DFT results

Q: What does HISS give for a Si dangling bond (backed by two Si and one O) near the interface of HfO2/SiO2 on Si(001) (0.5 Å into the Si from interface 4, the lower (001) face of Si against SiO2, total charge 0, reaction: Si-H + H′2 → Si-H′ + HH′) (remark: one path at one site in one model; the same calculation in HSE06 missed its lab check)?
A: The energy of the transition state relative to the neutral passivated site alone and H2 in the gas is 2.30 eV and the energy of the final state relative to the neutral passivated site alone and H2 in the gas is -0.14 eV.